strontium calcium magnesium phosphide SrCaMgP₂ (No. 36) by PBEsol => v_t (polycrystal) 3.300 km/s, elastic-constant Debye temperature T_D 376.2 K
Li₂AlGaSeTe₃ (No. 1) by MACE-MPA-0+D3(BJ) (machine-learned potential) => v_t (polycrystal) 1.784 km/s, elastic-constant Debye temperature T_D 198.2 K
intermetallic Hf₃Sc₃Mn₂Ru₄ (No. 139) by MACE-MPA-0 (machine-learned potential) => v_t (polycrystal) 2.767 km/s, elastic-constant Debye temperature T_D 356.5 K
tantalum vanadium nitride Ta₂VN₃ (No. 155) by HSE06 => v_t (polycrystal) 4.607 km/s, elastic-constant Debye temperature T_D 704.1 K
Sc5Sb2As2S (Imm2) by MACE-MPA-0 (machine-learned potential) => v_t (polycrystal) 3.094 km/s, elastic-constant Debye temperature T_D 363.6 K
MnIr3 (P63/mmc) by r2SCAN (remark: not the ground state) => v_t (polycrystal) 2.542 km/s, elastic-constant Debye temperature T_D 351.2 K
intermetallic V₈Cr₃W (No. 12) by SevenNet-l3i5 (machine-learned potential) => v_t (polycrystal) 2.534 km/s, elastic-constant Debye temperature T_D 361.5 K
YLuH₂O₂S₂ (No. 6) by SevenNet-l3i5 (machine-learned potential) => v_t (polycrystal) 2.393 km/s, elastic-constant Debye temperature T_D 321.3 K
CsLiTeBr5Cl (P1) by PBEsol => v_t (polycrystal) 1.126 km/s, elastic-constant Debye temperature T_D 113.1 K
W2Ru4IrPt (Amm2) by r2SCAN => v_t (polycrystal) 3.461 km/s, elastic-constant Debye temperature T_D 472.1 K
Ba₆SeS₄ (No. 12) by PET-OMAD-S (machine-learned potential) => v_t (polycrystal) 2.088 km/s, elastic-constant Debye temperature T_D 211.0 K
LaY2In3Se6 (C2/m) by r2SCAN => v_t (polycrystal) 2.022 km/s, elastic-constant Debye temperature T_D 216.3 K
sodium silver gallium selenide NaAgGa₂Se₄ (No. 82) by SOGGA => v_t (polycrystal) 1.473 km/s, elastic-constant Debye temperature T_D 169.5 K
intermetallic Ba₄Sr₈MgIn₃ (No. 107) by PET-OMat-S (machine-learned potential) => v_t (polycrystal) 1.655 km/s, elastic-constant Debye temperature T_D 150.7 K
Sc₂Ag₂Ti₂Se₇S (No. 8) by PET-OMAD-S (machine-learned potential) => v_t (polycrystal) 1.978 km/s, elastic-constant Debye temperature T_D 234.9 K
MnRu2Al5 (I4/mmm) by PET-OMat-S (machine-learned potential) => v_t (polycrystal) 3.609 km/s, elastic-constant Debye temperature T_D 499.3 K